GGA-PBEsol run on Y4TeSe2 [R-3m] finished: formation energy per atom = -1.45 eV/atom
r2SCAN meta-GGA run on SrCaIn2Al2Te5Se3 [#1] finished: formation energy per atom = -1.06 eV/atom
GGA-PBEsol run on CaOBr [#12], two-dimensional (2D) nanosheet, thickness 1 layer (remark: doubtful: it includes the strain energy of another functional's geometry) finished: formation energy per atom = -2.13 eV/atom
r2SCAN+D3(BJ) run on Ca2Ti2SO5 [#42] (remark: doubtful: it includes the strain energy of another functional's geometry) finished: formation energy per atom = -3.19 eV/atom
r2SCAN meta-GGA run on ZrNbMn2 [P4/mmm] (remark: doubtful: it includes the strain energy of another functional's geometry) finished: formation energy per atom = 0.07 eV/atom
HSE06 hybrid DFT run on Ca2Pd4Ga3Si [P-4m2] (remark: doubtful: it includes the strain energy of another functional's geometry) finished: formation energy per atom = -0.81 eV/atom
DFT-LDA run on hexagonal InGaO3 [P63/mmc] finished: formation energy per atom = -2.10 eV/atom
r2SCAN+SOC run on La4AuAg2Ga [#166] finished: formation energy per atom = -0.52 eV/atom